First-principles data

Q: What does PBE+D3(BJ) give for NbSTe [P-3m1, trigonal] (P3m1 order with 25% unlike pairs)?
A: The density of states within about 0.4 eV of the Fermi level is 0.681 states/eV per atom and the energy relative to the P-6m2 order with 30% unlike pairs is -19.55 meV/atom.

Task: estimate the GGA-PBEsol result for ordered W0.25Mo0.75N [Cmce, orthorhombic] (remark: doubtful: the cells may differ in a second way, such as a distortion that only some of them made, so their differences needn't come from the stated change).
Answer: density of states within about 0.4 eV of the Fermi level 0.471 states/eV per atom

Q: What does GGA-PBE give for HfW2TiO8 [Pmmm] (-1.6% biaxial strain in the (010) plane)?
A: The density of states within about 0.4 eV of the Fermi level is 0.574 states/eV per atom, the energy relative to the unstrained cell is 10.32 meV/atom and the mean in-plane stress, positive in tension is -9.073 GPa.

Task: estimate the r²SCAN result for HfNb3O8 [Pmmm, orthorhombic].
Answer: density of states within about 0.4 eV of the Fermi level 0.410 states/eV per atom